cubic Ba₂OsO₆ in Fm-3m by DFT-r2SCAN => heat of formation -2.1 eV atom⁻¹
monoclinic CuAlSi₂TeS₅ in P2 by DFT-r2SCAN => heat of formation -0.7 eV atom⁻¹